ZnTl$_2$SnSb$_4$ in No. 121; HSE06 hybrid DFT; theoretical bandgap: 0.00 eV
CsInTe2 in I-4m2; PET-OMat-S (machine-learned potential); enthalpy of formation: -0.71 eV/atom
Sc$_2$S$_2$Se in No. 71; HSE06 hybrid DFT; theoretical bandgap: 2.13 eV
NaLi2LaP2 in P-3m1; DFT (PBEsol) (remark: doubtful); static dielectric constant κ: 26.3
SbSO in No. 139, +1% [110] uniaxial strain; r2SCAN+D3(BJ)-ATM+SOC; average DOS within approximately ±0.2 eV of the Fermi level: 0.072 states/eV per atom; strain energy E$_s$: 1.065 meV per atom; uniaxial stress (+ tensile, − compressive): 1.996 GPa
ZnO in F-43m, -1.6% uniaxial strain along [110]; DFT-LDA; strain energy E$_s$: 1.060 meV per atom; uniaxial stress (+ tensile, − compressive): -1.837 GPa
RuPd$_5$ in No. 189, +1.5% [11$\bar{2}$0] uniaxial strain; MACE-MPA-0 (machine-learned potential); lowest optical-branch frequency at the BZ center (negative for an imaginary mode): 73.37 cm-1
MoCuAl in No. 69, at the lattice parameters of RuCuAl; BLYP; average DOS within approximately ±0.2 eV of the Fermi level: 0.578 states/eV per atom
MgAg$_2$Al$_2$ in No. 12, +3.6% equibiaxial strain in (001), other strain components zero; r2SCAN+SOC (remark: doubtful); strain energy E$_s$: 28.44 meV per atom
Ta$_2$Mo$_3$VC$_3$ in No. 156; DFT (PBEsol); C33: 485.4 GPa; C44: 128.4 GPa; polycrystalline Poisson's ratio ν (Hill average): 0.268; longitudinal wave velocity of the polycrystalline aggregate: 6.542 km/s; shear sound speed (polycrystalline): 3.683 km/s; Debye temperature derived from elastic moduli: 526.4 K
Sc3RuRh2Ga3 in P-62m; DFT (PBEsol); lowest optical-branch frequency at the BZ center (negative for an imaginary mode): 65.80 cm-1; ab-plane electron-phonon resistivity at room temperature: 88.85 micro-ohm cm; phonon-limited resistivity along the c axis at room temperature: 44.30 micro-ohm cm; electron-phonon interaction constant lambda: 0.653; electron MFP at room temperature: 2.954 nm
Ca$_2$CdO$_3$ in No. 71; DFT (PBEsol); lowest optical-branch frequency at the BZ center (negative for an imaginary mode): -195.7 cm-1
Ba$_4$AuGa in No. 123; MACE-MPA-0 (machine-learned potential); modulus of rigidity (Hill average): 9.97 GPa; E$_{Hill}$: 24.80 GPa; C11: 40.38 GPa; C12: 4.03 GPa; C13: 9.63 GPa; C33: 21.46 GPa
SrPdH$_6$ in No. 166; DFT (PBEsol); enthalpy of formation: -0.33 eV/atom
MgHfIrIn in No. 216; HSE06 hybrid DFT (remark: without LO-TO splitting); highest optical phonon frequency at Γ: 267 cm-1
LaYRhPd in No. 38; HISS; average DOS within approximately ±0.2 eV of the Fermi level: 0.533 states/eV per atom; mean Fermi speed: 4.904 10⁵ m/s